- fluorite-type GeO2, pressurized to 6 GPa: WC (remark: doubtful: it includes the strain energy of another functional's geometry) enthalpy relative to the P6222 phase 249.2 meV per atom
- α-quartz SiO2 (P3_221, #154), pressurized to 5 GPa: GGA-PBEsol (remark: doubtful: it includes the strain energy of another functional's geometry) enthalpy relative to the P6222 phase -52.63 meV per atom
- alpha-cristobalite-type CO2, pressurized to 9 GPa: optB88-vdW enthalpy relative to the P6222 phase -318.3 meV per atom
- SnO2 (P4_12_12, #92), pressurized to 6 GPa: GGA-PBE enthalpy relative to the P6222 phase -734.7 meV per atom